* RbYIn2Cl6 (R3): SevenNet-0 (machine-learned potential) lowest zone-center optical phonon frequency (negative if imaginary) 31.62 cm-1